When a neutral Pt-on-Ni antisite (site 1 of 4) in MnFePt2Ni4 [Pmm2] (32-atom cell) is calculated with r2SCAN meta-GGA, the electronic DOS in a window of about ±0.4 eV centered on the Fermi energy is 0.494 states/eV per atom, the DOS spin polarization near EF is -33.97 %, the total magnetic moment per cell is 42.4 μ_B and the maximum atom-resolved spin moment is 3.915 μ_B.